DFT results

Task: estimate the rev-vdW-DF2 on r²SCAN+rVV10 geometries result for one CO2 molecule in amorphous GeS2 (at one cell's bottleneck, centred 1.87 Å from the nearest atom of the undisturbed glass, closest contact O to S 2.87 Å) (remark: not checked against measurements; a learned potential made the glass).
Answer: permeation barrier (highest point on the lowest-barrier path through the glass, relative to the free gas) 0.49 eV

Q: What does PBE0-D3(BJ) on r²SCAN+rVV10 geometries give for one CO2 molecule in amorphous GeSe₂ network (at one cell's bottleneck, centred 2.28 Å from the nearest atom of the undisturbed glass, closest contact O to Se 3.00 Å) (remark: not checked against measurements; a learned potential made the glass)?
A: The permeation barrier (highest point on the lowest-barrier path through the glass, relative to the free gas) is 0.37 eV and the bottleneck energy of the easiest diffusion path through the glass, relative to the most stable site is 0.78 eV.

Q: What does PBE0-D3(BJ) on r²SCAN+rVV10 geometries give for one H2 molecule in amorphous Na₂Si₂O₅ network (at one cell's bottleneck, in a ring of 2 Na, 5 Si and 7 O atoms, centred 1.1 Å from the nearest atom of the undisturbed glass, closest contact H to O 2.15 Å) (remark: not checked against measurements; a learned potential made the glass; bonds of the glass change; one of the path's saddles is unconfirmed, so the barrier may be too low)?
A: The permeation barrier (highest point on the lowest-barrier path through the glass, relative to the free gas) is 0.38 eV and the bottleneck energy of the easiest diffusion path through the glass, relative to the most stable site is 0.56 eV.

Q: What does rev-vdW-DF2 on r²SCAN+rVV10 geometries give for one triplet O2 molecule in amorphous MgAl₂O₄ network (at one cell's bottleneck, in a ring of 5 Al and 5 O atoms, centred 1.21 Å from the nearest atom of the undisturbed glass, closest contact O to Al 2.15 Å) (remark: not checked against measurements; a learned potential made the glass; bonds of the glass change; the search can miss sites where the gas takes an electron or reacts; for the intact gas, which may also react with the glass; the gas is partly an ion, which semilocal DFT favours; a lower path may be missing)?
A: The permeation barrier (highest point on the lowest-barrier path through the glass, relative to the free gas) is 3.26 eV and the bottleneck energy of the easiest diffusion path through the glass, relative to the most stable site is 2.89 eV.

Task: estimate the rev-vdW-DF2 on r²SCAN+rVV10 geometries result for one H2O molecule in amorphous ZrSiO₄ network (at one cell's bottleneck, in a ring of 1 Zr, 6 Si and 7 O atoms, centred 1.88 Å from the nearest atom of the undisturbed glass, closest contact H to O 1.92 Å) (remark: not checked against measurements; a learned potential made the glass; for the intact gas, which may also react with the glass; a lower path may be missing).
Answer: permeation barrier (highest point on the lowest-barrier path through the glass, relative to the free gas) 0.58 eV and bottleneck energy of the easiest diffusion path through the glass, relative to the most stable site 1.62 eV

Q: What does r²SCAN on r²SCAN+rVV10 geometries give for one triplet O2 molecule in amorphous ZrO₂ network (remark: not checked against measurements; a learned potential made the glass; the search can miss sites where the gas takes an electron or reacts; for the intact gas, which may also react with the glass; in some cells the gas reacts beyond the saddle, or a lower path may be missing, or the gas is partly an ion, which semilocal DFT favours, or some of the gas's spin passes to the glass, or a structure isn't fully relaxed, or the top is approximate, as no saddle converged, or one of the path's saddles is unconfirmed, so the barrier may be too low)?
A: The median activation energy of permeability for 5 model cells (peak of the lowest-barrier path across the glass, gas-phase reference) is 4.37 eV and the energy barrier for diffusion along the easiest path through the glass (highest point minus lowest-energy site, median of 5 supercells) is 3.24 eV.

Q: What does r²SCAN on r²SCAN+rVV10 geometries give for one Ne atom in amorphous Al₂SiO₅ network (remark: not checked against measurements; a learned potential made the glass)?
A: The median activation energy of permeability for 5 model cells (peak of the lowest-barrier path across the glass, gas-phase reference) is 1.74 eV.

Task: estimate the rev-vdW-DF2 on r²SCAN+rVV10 geometries result for one H2 molecule in amorphous GeSe network (at one cell's bottleneck, centred 2.4 Å from the nearest atom of the undisturbed glass, closest contact H to Se 2.49 Å) (remark: not checked against measurements; a learned potential made the glass; the top is approximate, as no saddle converged).
Answer: permeation barrier (highest point on the lowest-barrier path through the glass, relative to the free gas) 0.31 eV and bottleneck energy of the easiest diffusion path through the glass, relative to the most stable site 0.45 eV

Task: estimate the r²SCAN+rVV10 result for one HF molecule in amorphous As₂Se₃ network (at one cell's bottleneck, centred 1.81 Å from the nearest atom of the undisturbed glass, closest contact H to Se 2.14 Å) (remark: not checked against measurements; a learned potential made the glass; a lower path may be missing).
Answer: permeation barrier (highest point on the lowest-barrier path through the glass, relative to the free gas) 0.25 eV, bottleneck energy of the easiest diffusion path through the glass, relative to the most stable site 0.76 eV and zero-point vibrational energy correction to the permeation barrier height 0.04 eV

Q: What does r²SCAN+rVV10 give for one NO molecule in porous OSG (SiCOH) with CH3/Si = 2/3 (Si₂₇C₁₈O₄₅H₅₄ cell) (at one cell's bottleneck, centred 2.87 Å from the nearest atom of the undisturbed glass, closest contact O to H 2.82 Å) (remark: not checked against measurements; the glass is a bond-switching model; the search can miss sites where the gas takes an electron or reacts; a lower path may be missing; the top is approximate, as no saddle converged)?
A: The permeation barrier (highest point on the lowest-barrier path through the glass, relative to the free gas) is -0.15 eV, the bottleneck energy of the easiest diffusion path through the glass, relative to the most stable site is 0.09 eV and the zero-point vibrational energy correction to the permeation barrier height is 0.01 eV.

Q: What does r²SCAN+rVV10 give for one Ar atom in amorphous InGaZnO₄ network (at one cell's bottleneck, in a ring of 3 Ga, 1 In, 1 Zn and 5 O atoms, centred 1.09 Å from the nearest atom of the undisturbed glass, closest contact Ar to O 2.53 Å) (remark: not checked against measurements; a learned potential made the glass; bonds of the glass change; a lower path may be missing; the top is approximate, as no saddle converged)?
A: The permeation barrier (highest point on the lowest-barrier path through the glass, relative to the free gas) is 4.00 eV, the bottleneck energy of the easiest diffusion path through the glass, relative to the most stable site is 2.71 eV and the zero-point vibrational energy correction to the permeation barrier height is 0.03 eV.

Task: estimate the PBE0-D3(BJ) on r²SCAN+rVV10 geometries result for one H2O molecule in BSG dielectric containing four boron atoms per 15 silicon atoms (represented by Si₃₀B₈O₇₂) (remark: not checked against measurements; the glass is a bond-switching model; in some cells what the saddle joins is unconfirmed, or the barrier is only a lower bound for its path, or a lower path may be missing).
Answer: median activation energy of permeability for 5 model cells (peak of the lowest-barrier path across the glass, gas-phase reference) 0.25 eV and energy barrier for diffusion along the easiest path through the glass (highest point minus lowest-energy site, median of 5 supercells) 0.97 eV

Q: What does PBE0-D3(BJ) on r²SCAN+rVV10 geometries give for one H2O molecule in amorphous TiSi₂O₆ network (at one cell's bottleneck, in a ring of 5 Ti, 7 Si and 12 O atoms, centred 1.82 Å from the nearest atom of the undisturbed glass, closest contact H to O 2.02 Å) (remark: not checked against measurements; a learned potential made the glass; one of the path's saddles is unconfirmed, so the barrier may be too low; a lower path may be missing)?
A: The permeation barrier (highest point on the lowest-barrier path through the glass, relative to the free gas) is 0.00 eV and the bottleneck energy of the easiest diffusion path through the glass, relative to the most stable site is 0.85 eV.

Q: What does r²SCAN on r²SCAN+rVV10 geometries give for one H2 molecule in amorphous Hf2Si2O5N2 (at one cell's bottleneck, in a ring of 1 Hf, 5 Si, 4 N and 2 O atoms, centred 1.98 Å from the nearest atom of the undisturbed glass, closest contact H to O 2.15 Å) (remark: not checked against measurements; a learned potential made the glass)?
A: The permeation barrier (highest point on the lowest-barrier path through the glass, relative to the free gas) is 1.01 eV and the bottleneck energy of the easiest diffusion path through the glass, relative to the most stable site is 0.90 eV.

Q: What does r²SCAN on r²SCAN+rVV10 geometries give for one H2 molecule in amorphous ZnSnO₃ network (at one cell's bottleneck, centred 1.38 Å from the nearest atom of the undisturbed glass, closest contact H to Zn 1.87 Å) (remark: not checked against measurements; a learned potential made the glass; bonds of the glass change; for the intact gas, which may also react with the glass; the gas reacts beyond the saddle; the energy may include a settling of the glass)?
A: The permeation barrier (highest point on the lowest-barrier path through the glass, relative to the free gas) is 1.74 eV and the bottleneck energy of the easiest diffusion path through the glass, relative to the most stable site is 1.35 eV.

Task: estimate the rev-vdW-DF2 on r²SCAN+rVV10 geometries result for one Kr atom in amorphous Zr₂Al₂O₇ network (at one cell's bottleneck, centred 1.89 Å from the nearest atom of the undisturbed glass, closest contact Kr to O 2.47 Å) (remark: not checked against measurements; a learned potential made the glass; bonds of the glass change; a lower path may be missing).
Answer: permeation barrier (highest point on the lowest-barrier path through the glass, relative to the free gas) 6.20 eV and bottleneck energy of the easiest diffusion path through the glass, relative to the most stable site 4.34 eV

Q: What does PBE0-D3(BJ) on r²SCAN+rVV10 geometries give for one Kr atom in amorphous Sc2O3 (at one cell's bottleneck, in a ring of 5 Sc and 5 O atoms, centred 1.16 Å from the nearest atom of the undisturbed glass, closest contact Kr to O 2.52 Å) (remark: not checked against measurements; a learned potential made the glass; bonds of the glass change; a lower path may be missing)?
A: The permeation barrier (highest point on the lowest-barrier path through the glass, relative to the free gas) is 5.12 eV and the bottleneck energy of the easiest diffusion path through the glass, relative to the most stable site is 3.93 eV.

Q: What does r²SCAN+rVV10 give for one Ar atom in phosphosilicate glass (PSG) with P:Si = 1:8 (Si₃₂P₄O₇₄ model) (at one cell's bottleneck, in a ring of 9 Si, 1 P and 10 O atoms, centred 1.56 Å from the nearest atom of the undisturbed glass, closest contact Ar to O 2.63 Å) (remark: not checked against measurements; the glass is a bond-switching model)?
A: The permeation barrier (highest point on the lowest-barrier path through the glass, relative to the free gas) is 1.47 eV, the bottleneck energy of the easiest diffusion path through the glass, relative to the most stable site is 1.77 eV and the zero-point vibrational energy correction to the permeation barrier height is 0.02 eV.